DFT results

A neutral Mg vacancy (site 2 of 2) in Mg2SnSiN4 in P21 (32-atom cell) was studied in ωB97X (remark: doubtful), where its computed largest energy gap near the Fermi level equals 6.198 eV.